{"formula": "CdSc2Ag", "sg": "P4/mmm", "xc": "WC", "bulk modulus B0 [GPa]": 90}
{"formula": "MoTa2W3", "sg": "P-3m1", "xc": "PBEsol", "bulk modulus B0 [GPa]": 279}
{"formula": "InIrZrMg", "sg": "No. 216", "xc": "PET-OMAD-S (machine-learned potential)", "bulk modulus B0 [GPa]": 135}
{"formula": "AgCsO2", "sg": "No. 15", "xc": "LDA", "bulk modulus B0 [GPa]": 36}
{"formula": "InPd3", "sg": "No. 59", "xc": "HSE06", "bulk modulus B0 [GPa]": 153}
{"formula": "CdAgNaSiTe4", "sg": "No. 82", "xc": "PET-OMat-S (machine-learned potential)", "bulk modulus B0 [GPa]": 29}
{"formula": "Ga6ZnCa", "sg": "No. 123", "xc": "PBEsol", "bulk modulus B0 [GPa]": 54}
{"formula": "Cu2As", "sg": "No. 225", "xc": "r2SCAN", "bulk modulus B0 [GPa]": 112}
{"formula": "AlZnZr2", "sg": "No. 123", "xc": "PBEsol", "bulk modulus B0 [GPa]": 111}
{"formula": "SnPtMg", "sg": "No. 216", "xc": "HSE06", "bulk modulus B0 [GPa]": 101}
{"formula": "In5PAs2Sb2", "sg": "No. 12", "xc": "PBEsol", "bulk modulus B0 [GPa]": 64}
{"formula": "ordered W0.75Mo0.25O2", "sg": "No. 25", "xc": "PET-OMAD-S+D3(BJ) (machine-learned potential)", "bulk modulus B0 [GPa]": 100}
{"formula": "Rh4Mg3CaN4", "sg": "No. 139", "xc": "HSE06", "bulk modulus B0 [GPa]": 137}
{"formula": "BaCdOSe", "sg": "P63mc", "xc": "PBEsol", "bulk modulus B0 [GPa]": 51}
{"formula": "ZrHf3S2Se4Te2", "sg": "No. 8", "xc": "rVV10", "bulk modulus B0 [GPa]": 31}
{"formula": "Ca3NF3", "sg": "No. 221", "xc": "PET-MAD-S 1.6 (machine-learned potential)", "bulk modulus B0 [GPa]": 82}
{"formula": "CsCl-type ZnY", "case": "at 2 GPa", "lab value": "ZnY (Pm-3m) at ambient pressure: bulk modulus = 62 GPa", "xc": "PET-OMAD-S (machine-learned potential)", "bulk modulus B0 [GPa]": 67}
{"formula": "InAl7Cu2Ag2", "sg": "No. 42", "xc": "PBEsol", "bulk modulus B0 [GPa]": 93}
{"formula": "ordered Ba0.5Ca0.5Y2", "sg": "No. 123", "xc": "r2SCAN", "bulk modulus B0 [GPa]": 25}
{"formula": "In4CuNi2", "sg": "No. 139", "xc": "SevenNet-l3i5 (machine-learned potential)", "bulk modulus B0 [GPa]": 88}
{"formula": "IrCu5", "sg": "R32", "xc": "PET-OMAD-S (machine-learned potential)", "bulk modulus B0 [GPa]": 184}
{"formula": "Zn2Hg2BeSe5", "sg": "No. 119", "xc": "PET-OMAD-S (machine-learned potential)", "bulk modulus B0 [GPa]": 60}
{"formula": "VAu", "sg": "P4/nmm", "xc": "PBEsol", "bulk modulus B0 [GPa]": 193}
{"formula": "Ba2SnO4 (dibarium stannate)", "sg": "No. 70", "xc": "HSE06", "bulk modulus B0 [GPa]": 66}